Simulation summary

With rev-vdW-DF2, we obtain for the elementary step Mo(CH$_{3}$)Cl* + * → Mo(CH$_{3}$)* + Cl* on Mo(110) (remark: this method missed its lab check; an earlier saddle may be higher) an activation energy from the adsorbed reactant of 0.36 eV. Calculations on an added Al atom in a-SiCN:H (H content 39 at.%) (defect charge 0, energetically preferred site of each cell, arithmetic mean over cells) with DD-PBE0 on r2SCAN geometries (remark: not checked against measurements; the glass is a bond-switching model; charge or spin leaves the guest in some cells) yield an E$_{sol}$ (ref. free Al atom) of -2.57 eV.